Simulation summary

According to MACE-MPA-0 (machine-learned potential), Zn2Hg2MgSe5 [I-4m2, No. 119] has an E_form of -0.6 eV atom⁻¹. At the PET-MAD-S 1.6 (machine-learned potential) level, Al4AsSbBi2 [P2/m, No. 10] shows an E_form of 0.1 eV atom⁻¹. According to mBEEF, BaNa2SiS4 [I-42m, No. 121] has an E_form of -1.5 eV atom⁻¹. According to r²SCAN, RuVO4 [Cmmm, No. 65] (remark: doubtful: the cells may be in different spin or electronic states, so their differences needn't come from the stated change) has an E_form of -1.9 eV atom⁻¹. At the DFT-LDA level, Mo2NbTa3 [P4/mmm, No. 123] shows an E_form of -0.1 eV atom⁻¹. According to TM, YTiO [P4/nmm] has an E_form of -2.0 eV atom⁻¹. According to r2SCAN+SOC, Sc2Hg2Au2TeS5 [P1, No. 1] has an E_form of -0.8 eV atom⁻¹. At the SOGGA level, ZnLaPN [R3m, No. 160] shows an E_form of -0.7 eV atom⁻¹. At the BLYP level, CaAgCsTe2 [I-4m2, No. 119] (remark: doubtful: it includes the strain energy of another functional's geometry) shows an E_form of -1.1 eV atom⁻¹. At the DFT-LDA level, Li2SiTe3 [Cc, No. 9] (remark: doubtful: it includes the strain energy of another functional's geometry) shows an E_form of -0.5 eV atom⁻¹. At the HSE level, Ga2TeSe [R-3m] shows an E_form of -0.3 eV atom⁻¹. According to PET-OMAD-S (machine-learned potential), InZnAgLi [F-43m, No. 216] has an E_form of -0.2 eV atom⁻¹.